Computed values

LDA gives a sheet of Sn3ZnO4 [Pmm2] (3 layers) a cleavage energy of 0.37 J/m2.

PBE+D3(BJ) gives a 2D sheet of monoclinic MoReS4 [Cm, #8] (3L) a cleavage energy of 0.59 J/m2.

LDA gives a 2D sheet of rhombohedral ordered In0.5Ga0.5S0.5Se0.5 [R3m, #160] (3L) a cleavage energy of 0.19 J/m2.

PBE+D3(BJ) gives a sheet of Bi2SSe2 [R-3m] (3 layers) a cleavage energy of 0.40 J/m2.

r2SCAN+D3(BJ) gives a 2D sheet of trigonal SiSSe [P3m1, #156] (layer count 1) a cleavage energy of 0.32 J/m2.

MACE-MPA-0+D3(BJ) (machine-learned potential) predicts that a 2D sheet of monoclinic CaMg2I6 [C2/m, #12] (layer count 1) has a cleavage energy of 0.19 J/m2.

rev-vdW-DF2 predicts that a 2D sheet of alpha-PtO2 [P-3m1, #164] (layer count 1) has a cleavage energy of 0.37 J/m2.

LDA gives a sheet of PAsO4 [Pnma] (3 layers) a cleavage energy of 1.01 J/m2.

PET-OMAD-S+D3(BJ) (machine-learned potential) gives a 2D sheet of I-Cu2WS4 (3L) a cleavage energy of 0.62 J/m2.

rVV10 predicts that a 2D sheet of hexagonal BN [P-6m2, #187] (2L) has a cleavage energy of 0.45 J/m2.

r2SCAN+D3(BJ) predicts that a sheet of Ga2TeSe [R3m] (4 layers) has a cleavage energy of 0.29 J/m2.

PBE+D3(BJ) predicts that a 2D sheet of monoclinic VSnS4 [P2/m, #10] (2L) has a cleavage energy of 0.43 J/m2.

PBE+D3(BJ) gives a 2D sheet of monoclinic As4P3I3 [Cm, #8] (layer count 1) a cleavage energy of 0.39 J/m2.

r2SCAN+D3(BJ) gives a 2D sheet of monoclinic ordered W0.25Mo0.75S2 [Cm, #8] (layer count 1) a cleavage energy of 0.44 J/m2.

PBE+D3(BJ) gives a 2D sheet of hexagonal WS2 [P63/mmc, #194] (3L) a cleavage energy of 0.58 J/m2.

PBE+D3(BJ) predicts that a 2D sheet of tetragonal YOI [P4/nmm, #129] (3L) has a cleavage energy of 0.30 J/m2.

LDA gives a 2D sheet of tetragonal PbF4 [I4/mmm, #139] (layer count 1) a cleavage energy of 0.49 J/m2.

PET-OMat-S+D3(BJ) (machine-learned potential) gives a 2D sheet of monoclinic ZrSnS4 [P2/m, #10] (3L) a cleavage energy of 0.38 J/m2.

MACE-MPA-0+D3(BJ) (machine-learned potential) predicts that a 2D sheet of monoclinic Ga3Te2Se [Cm, #8] (layer count 1) has a cleavage energy of 0.32 J/m2.

PBE+D3(BJ) gives a sheet of GeSSe [P2/m] (3 layers) a cleavage energy of 0.37 J/m2.

SevenNet-0+D3(BJ) (machine-learned potential) gives a 2D sheet of rhombohedral Sb2Se3 [R-3m, #166] (layer count 1) a cleavage energy of 0.42 J/m2.

rev-vdW-DF2 predicts that a 2D sheet of Janus PtSSe (3L) has a cleavage energy of 0.55 J/m2.

PET-OMAD-S+D3(BJ) (machine-learned potential) predicts that a 2D sheet of monoclinic ordered WSe1.5S0.5 [Cm, #8] (2L) has a cleavage energy of 0.95 J/m2.

PET-MAD-S 1.6+D3(BJ) (machine-learned potential) predicts that a 2D sheet of hexagonal WAsBr [P63mc, #186] (3L) has a cleavage energy of 0.47 J/m2.